Computed values

1. In₄AlSb₂As₃ [C2]: r²SCAN (remark: doubtful: it includes the strain energy of another functional's geometry) energy of mixing from In4AlSb5 and In4AlAs5 in the I-4 structure 15.72 meV/atom